When an O atom (neighbours Ga at 1.96 Å (which has 4 O), Ga at 1.96 Å (4 O), Zn at 2.13 Å (5 O), In at 2.30 Å (6 O); 2.68 Å from the defect) at an O vacancy (charge +1; the missing O was bonded to 1 In, 1 Ga and 2 Zn; nearest metals In at 1.7 Å, Ga at 2.0 Å, Zn at 2.3 Å, Zn at 2.6 Å and Ga at 3.5 Å) in amorphous InGaZnO4 (cooled at 3 K/ps) is calculated with HSE06 on r²SCAN geometries (remark: a learned potential made the glass; this form is never the stable one in HSE06), the s-like net spin within the atom's PAW radius is 0.004 electrons and the atomic p spin population (PAW sphere) is 0.037 electrons.